We ran PBEsol on tetragonal barium titanate ((110) in-plane biaxial strain of -2.4%) and found that its directional harmonic mean hole mass ⟨1/m<sub>h</sub>*⟩⁻¹ is 1.159 m_e.
We ran LDA+U on cubic perovskite rubidium cadmium fluoride and found that its softest optical mode frequency at q = 0 (negative if unstable) is 55.10 cm-1, its relative permittivity ε<sub>r</sub> (electronic contribution, averaged over directions) is 2.505, its polarization-averaged long-wavelength refractive index is 1.583 and its linear birefringence (e-ray index minus o-ray index) is 0.000.
When CsCl-type cesium auride is calculated with HSE06@PBE, the calculated lowest direct band-gap energy E<sub>dir</sub> is 1.974 eV.
When orthorhombic SnTiBa<sub>2</sub>O<sub>6</sub> [Pmm2] (+0.5% [001] uniaxial strain) is calculated with PET-OMat-S (machine-learned potential), the mean atomic volume is 14.1 Å³ per atom.